Calculated properties

## monoclinic HfO₂, In_Hf–S_O pair, charge 0, spin 1/2, on the O site with 3 Hf at a mean 2.08 Å, about C1 symmetry, nucleus: Hf with 6 O at 2.07 to 2.19 Å and 1 S at 2.46 Å, 2.46 Å from the atom with the most spin
PBEsol on HSE06 geometries results
remark: this charge is never the stable one
spin density integrated over the atom's Voronoi cell: 0.003 electrons